First-principles data

ZrSnSe4 (#11), free-standing 2D crystal, 1L / HSE06+D3 / calculated minimum direct band gap 1.705 eV
MgCd3Te4 (010) surface (#8), 9.2 Å thick film / HSE06 / calculated minimum direct band gap 2.637 eV
In2Ga3P5 (I-4m2), (100) surface, 7.9 Å film / HSE06 / calculated minimum direct band gap 2.120 eV; vs measured: Ga0.6In0.4P (alloy, F-43m): band gap = 1.85 eV (approximate, 30-35 nm film made by In ion implantation into GaP(111) and annealing)
Sn3S2Se4 (#12), free-standing 2D crystal, 1L / rev-vdW-DF2 / calculated minimum direct band gap 0.780 eV